Simulation summary

compound & space group & system & method & remark & ⁹¹Zr anisotropic hyperfine coupling constant b (A∥ = a + 2b) [MHz] \\
\hline
HZO & Pc & interstitial hydrogen atom neighboring a tantalum substitutional on hafnium (H_i–Ta_Hf), polar orthorhombic phase, Hf and Zr in alternate (001) planes, charge +1, spin 1/2, about C1 symmetry, nucleus: Zr with 7 O at 2.04 to 2.25 Å, 3.46 Å from the atom with the most spin & PBEsol on HSE06 geometries & hardly checked against measurements for such a metal; this charge is never the stable one; the isotropic part lacks core polarization & -0.62 \\
monoclinic ZrO2 & P21/c & Ta on Zr's site next to Y on Zr's site, charge +1, spin 1/2, about C1 symmetry, nucleus: Zr with 7 O at 2.03 to 2.34 Å, 2.17 Å from the atom with the most spin & DD-PBE0 on HSE06 geometries & the isotropic part lacks core polarization & 0.57 \\